Calculated properties

r2SCAN + T-matrix and Boltzmann transport predicts that a substitutional Al impurity at the C site (Al_C) in 4H-SiC (4H polytype, hexagonal (h) C site, charge +3, 2 unpaired electrons, Al relaxed off the site, like an interstitial beside a vacancy, no free-carrier scattering, 1e20 defects/cm³) (remark: this method missed its lab check on dopants that give free carriers; leaves out scattering by the defect's spin or reorientation) has an average phonon-defect relaxation rate 1/τ at 2 THz, mass mismatch only of 0.021 ns⁻¹, an average phonon-defect relaxation rate 1/τ at 3 THz, mass mismatch only of 0.11 ns⁻¹, an average phonon-defect relaxation rate 1/τ at 4 THz, mass mismatch only of 0.38 ns⁻¹, an average phonon-defect relaxation rate 1/τ at 6 THz, mass mismatch only of 2.5 ns⁻¹, an average phonon-defect relaxation rate 1/τ at 8 THz, mass mismatch only of 15 ns⁻¹ and an average phonon-defect relaxation rate 1/τ at 12 THz, mass mismatch only of 11 ns⁻¹.
HSE06 (partly with r2SCAN force constants) + T-matrix and Boltzmann transport gives a substitutional Sr impurity at the Si site (Sr_Si) in β-Si₃N₄ (charge -2, Sr relaxed off the site, like an interstitial beside a vacancy, no free-carrier scattering, 1e20 defects/cm³) (remark: the same calculation in r2SCAN missed its lab check on dopants that give free carriers; this method makes the pure crystal's conductivity far too high) an average phonon-defect relaxation rate 1/τ at 2 THz, mass mismatch only of 0.69 ns⁻¹, an average phonon-defect relaxation rate 1/τ at 3 THz, mass mismatch only of 5.9 ns⁻¹, an average phonon-defect relaxation rate 1/τ at 4 THz, mass mismatch only of 20 ns⁻¹, an average phonon-defect relaxation rate 1/τ at 6 THz, mass mismatch only of 140 ns⁻¹, an average phonon-defect relaxation rate 1/τ at 8 THz, mass mismatch only of 87 ns⁻¹ and an average phonon-defect relaxation rate 1/τ at 12 THz, mass mismatch only of 58 ns⁻¹.